Within r²SCAN+rVV10 on r²SCAN geometries, an extra Ru atom in amorphous SiOCN with 11% H (mean over cells' lowest sites) (remark: not checked against measurements; the glass is a bond-switching model) is found to have a transition level above valence band (+2/+1) of 0.27 eV, a transition level above valence band (+1/0) of 1.20 eV and a transition level above valence band (0/-1) of 2.78 eV.
Within CCSD(T)//ωB97X-D3(BJ), the reaction Rh(C2H4)(g) + e⁻ → Rh(g) + C2H4⁺(g) + 2e⁻ (remark: not checked against measurements; a ground state's spin is unsure; an atom's spin-orbit lowering may be too small) is found to have a thermochemical threshold energy at 0 K of 12.25 eV.
Within transition-state theory on optB88-vdW//r²SCAN+rVV10, the reaction CoCp(CO)2 → Co(C5H5)(CO)* + CO* (CoCp(CO)2 = dicarbonyl(cyclopentadienyl)cobalt) at a full inhibitor layer of (dimethylamino)trimethylsilane (bound by SiMe3(NMe2) → SiC5H14N* + ½ H2; 1.9 per nm²), less one molecule per cell, on clean Ru(0001) surface (1.57 nm² periodic slab, gas held at 10 Pa) (remark: not checked against measurements; its electronic state is in doubt; with estimated vibrations) is found to have a log10 of the reverse rate constant in s⁻¹ (250 °C) of 10.2.
A C atom (bonded to H and 2 C, and to Ru of the surface; one of 4 alike) of intact adsorbed aniline on pristine RuAl(110) (coverage 1.00 × 10¹⁴ cm⁻²) was studied in RPBE ΔSCF on r²SCAN+rVV10 geometries (remark: its lab check passed, but had no case like this), where its core-level C 1s binding energy (from the Fermi level, calibrated to one measured line) equals 284.27 eV.
Within PBEsol on HSE06 geometries, a pair made of Hf at the In position and an O interstitial (Hf_In–O_i) in InGaZnO4 in P2/m, #10 (Ga and Zn ordered in rows, charge +2, spin 1/2, on the In site with 6 O at a mean 2.19 Å, about Cs symmetry, nucleus: In with 6 O at 2.16 to 2.24 Å, 4.76 Å from the atom with the most spin) is found to have a quadrupole coupling eQVzz/h of ¹¹⁵In of 181 MHz and a net spin on the atom (in its Voronoi cell) of 0.000 electrons.
a vacuum-separated Hf0.5Zr0.5O2 (100) slab containing 8 cation planes and constructed from the non-centrosymmetric orthorhombic structure (space group Pca2_1) (polarization along c, alternating Hf and Zr planes, 2 O per 26 Å² cell on each surface replaced by 2 F each) was studied in r²SCAN+rVV10 (remark: the same calculation in HSE06 missed its lab check; the k-mesh can miss a band edge), where its ionisation energy (from the bulk band edge, polarization's positive face) equals 9.32 eV and its ionisation energy (from the bulk band edge, polarization's negative face) equals 9.51 eV.
Within ωB97X-D3(BJ), the gas-phase ligand exchange MoCl4 + AlI3 → MoCl3I + AlClI2 is found to have a Mo-I distance (new bond in the first product) of 2.54 Å, a Mo-I Mayer bond order (new bond in the first product) of 1.26 and a Hirshfeld charge on the Mo in the first product of 0.54 e.
Within r²SCAN+rVV10//rev-vdW-DF2, CH3C(O)2CHC(CH3)O* → acac* + O* on the Rh(211) surface (acac: acetylacetonate) (remark: not checked against measurements; the slab's lower magnetic state isn't used) is found to have a reaction energy (each species adsorbed separately) of -0.63 eV.
Within RPBE//r²SCAN+rVV10, the reaction Al* + 3 F* + 2 CO(g) → Al vacancy + AlF3(CO)2(g) at a top Al atom (originally bonded to 2 O and 2 F) on a-Al2O3 with an areal fluorine density of 7.2×10¹⁴ cm⁻² (surface area of 1.11 nm² per cell) (remark: not checked against measurements; one patch of a glass that a learned potential made; the surface is metastable, as it has a lower form) is found to have an overall reaction energy per atom removed of 1.04 eV.
H2 adsorbed on β-Si3N4(0001) with 6.0 OH and 6.0 NH per nm², carrying the product of O-H* + MoO2Br2 → O-MoO2Br* + HBr (A = 1.50 nm² per cell) was studied in optB88-vdW//r²SCAN+rVV10 (remark: not checked against measurements; the reference surface relaxed to a lower form; the slab has a lower form), where its molecular adsorption energy (negative if bound) equals -0.09 eV.
Within r²SCAN-D4//ωB97X-D3(BJ), the gas-phase dissociative ionization e⁻ + B(allyl)Me2 → B(allyl)Me + CH3⁺ + 2 e⁻ (remark: not checked against measurements) is found to have a thermochemical threshold energy at 0 K of 13.39 eV.
the reaction GeH2(GeH3)(g) + e⁻ → GeH2(g) + GeH3⁻(g) was studied in r²SCAN-D4//ωB97X-D3(BJ) (remark: not checked against measurements), where its thermochemical threshold energy at 0 K equals 0.49 eV.